1. tetragonal BiCuSb (I4mm): rVV10 (remark: without LO-TO splitting) highest Γ-point phonon frequency 100 cm^-1
2. hexagonal CCdCsFO3 (P-6m2): SevenNet-0+D3(BJ) (machine-learned potential) (remark: without LO-TO splitting) highest Γ-point phonon frequency 1423 cm^-1
3. rhombohedral B4CCl6O (R3m), at 0.5 GPa: HSE06+D3 (remark: without LO-TO splitting) highest Γ-point phonon frequency 2255 cm^-1
4. HfZrV6N8 (Fmmm): GFN1-xTB (tight binding) (remark: without LO-TO splitting) highest Γ-point phonon frequency 738 cm^-1